DFT (LDA) gives Ba4Te3O (space group No. 221) (remark: doubtful: it includes the strain energy of another functional's geometry) a mixing enthalpy with respect to Fm-3m BaO and Fm-3m BaTe of 337.1 meV per atom.